Simulation summary

Formula; System; Method; Remark; Quadrupole coupling constant C_Q of ¹¹⁵In [MHz]
amorphous InGaZnO4; "In atom (bonded to 6 O; 3.51 Å from the defect) at an O vacancy holding one H (charge -1; as H on metal; the missing O was bonded to 1 In, 1 Ga and 2 Zn; nearest metals Ga at 2.0 Å, In at 2.1 Å, Zn at 2.3 Å, Zn at 2.4 Å and In at 3.6 Å)"; LAK on r2SCAN geometries; "such values missed their lab check, which had only other elements; a learned potential made the glass; it may ionize in a larger cell; metals trap two of the electrons, and in HSE06 such forms are almost never as stable as charge +1"; -141